At the DFT-r2SCAN level, cubic HfNi4Pd (space group No. 216) shows a magnetic moment of 0.20 μB/atom. According to DFT-r2SCAN, Sr2CaTeO6 (space group P21/c) has a magnetic moment of 0.00 μB/atom. According to DFT-r2SCAN, tetragonal Bi31RhO32Se16 (space group No. 99) has a magnetic moment of 0.00 μB/atom. According to DFT-r2SCAN, SrZnGe (space group P63/mmc) has a magnetic moment of 0.00 μB/atom. According to DFT-r2SCAN, CoAl24B7N32 (space group P1) (remark: the magnetic order is undecided) has a magnetic moment of 0.06 μB/atom. According to DFT-PBEsol, hexagonal Er3CuAl3Ge2 (space group No. 189) (remark: 4f moments left out) has a magnetic moment of 0.00 μB/atom. At the DFT-HSE06 level, rhombohedral LuCuO2 (space group No. 166) shows a magnetic moment of 0.00 μB/atom. At the DFT-r2SCAN level, Ag9GaSe6 (space group P213) shows a magnetic moment of 0.00 μB/atom.